Simulation summary

DD-PBE0 predicts that one added water molecule (whole or as two hydroxyls) in amorphous In-Ga oxide (In:Ga = 3:1) (at a site beside a void where it rests at charge 0 as two hydroxyls, with O bonded to In at 2.06 Å, In at 2.16 Å, and O bonded to In at 2.17 Å, In at 2.21 Å, Fermi level at the conduction band minimum, against water vapour) (remark: a learned potential made the glass; not checked against measurements, and a related check on crystals missed; without dispersion; one site in one model; includes a lasting rearrangement of the glass) has a defect formation energy E^f[X^q] for q = 0 of -0.90 eV.
DD-PBE0 on HSE06 geometries gives the chromium–gallium complex (Cr_i–Ga_Si) in Si (charge 0, spin 5/2, about C3v symmetry, nucleus: Si with 4 Si at 2.32 to 2.35 Å, 4.82 Å from the atom with the most spin, mean of 3 alike) (remark: the isotropic part lacks core polarization) an isotropic HFCC of ²⁹Si of -5.91 MHz and an anisotropic ²⁹Si hyperfine constant b (A∥ = a + 2b) of -0.44 MHz.
rev-vdW-DF2 gives NiCp(NO) adsorbed on Si-terminated NiSi2(111) precovered with 5.2 I per nm² (slab cell with a surface area of 1.15 nm²) (remark: this method missed its lab check on clean surfaces; an adsorbed state may be short-lived) a ΔE_ads (negative for stable adsorption) of -0.73 eV.
one-shot HSE06 on r²SCAN+rVV10 orbitals and geometries predicts that a substrate-free Hf0.5Zr0.5O2 film 6 cation layers thick, cut parallel to the (001) plane of the monoclinic P21/c crystal (Hf and Zr in alternate planes, 2×1 cell, bare, doped with 1 La for Hf and 1 F for O per 53 Å² cell, dopants in the second cation layer at the face with the lower vacuum level before doping) (remark: not checked against measurements; the k-mesh can miss a band edge) has an ionisation energy at the face with the higher vacuum level before doping of 8.72 eV, an ionisation energy at the face with the lower vacuum level before doping of 8.83 eV, a χ at the face whose vacuum level was higher before doping of 3.22 eV, an EA at the face with the lower vacuum level prior to doping of 3.33 eV and a theoretical band gap Eg (counting any surface states) of 5.5 eV.
HSE06 on r²SCAN geometries predicts that an O atom (bonded to 2 Ga and 1 Zn; 1.70 Å from the defect) at interstitial H (charge +1; as a hydroxyl; nearest metals Ga at 2.6 Å, Ga at 2.6 Å, In at 2.7 Å, Zn at 2.8 Å and Ga at 2.8 Å) in amorphous In-Ga-Zn oxide (In:Ga:Zn = 2:3:1) (remark: such values missed their lab check; a learned potential made the glass; includes a lasting rearrangement of the glass) has a ¹⁷O quadrupole coupling constant (C_Q) of 3.88 MHz.
r²SCAN predicts that an O atom (neighbours Zn at 2.04 Å (which has 4 O), Zn at 2.05 Å (4 O), Zn at 2.07 Å (4 O), In at 2.07 Å (4 O); 2.31 Å from the defect) at an O vacancy (charge +2; the missing O was bonded to 2 In and 2 Zn; nearest metals In at 2.1 Å, In at 2.2 Å, Zn at 2.4 Å, Zn at 2.7 Å and Zn at 3.3 Å) in In-Zn-O in the amorphous phase (In:Zn at. ratio 1:1) (remark: such values missed their lab check; a learned potential made the glass) has a ¹⁷O quadrupole coupling constant (C_Q) of -4.22 MHz and a quadrupolar asymmetry parameter ηQ of 0.18.
rev-vdW-DF2 predicts that the band of the bend of OH bonded to Ga and W (the highest in wavenumber of 3 such; 2 modes per cell) at the reacting site after the step O-WF5* + H2O → O-WF4(OH)* + HF (earlier: WF6 binds at O-H and loses F as HF) on a-InGaZnO4 terminated by OH at an areal density of 6.9 nm⁻² (1.2 nm² per periodic cell) (remark: not checked against measurements; one small patch, and a learned potential made the glass; the product may have lower forms) has an IR intensity per cell from the dynamic dipole normal to the surface of 21 km/mol.
PBEsol ΔSCF on r²SCAN geometries gives the scandium–sulfur complex (Sc_Hf–S_O) in monoclinic HfO2 (charge +3, on the O site with 3 Hf at 2.04 to 2.14 Å, atom: O with 1 S at 1.64 Å, 2 Hf at 2.15 to 2.32 Å and 1 Sc at 2.39 Å, 1.6 Å from the defect) (remark: such values missed their lab check) an O 1s binding energy shift with respect to the corresponding site in the pristine bulk of 2.39 eV and an O 1s core-level binding energy shift relative to the average over O sites in the perfect crystal of 2.15 eV.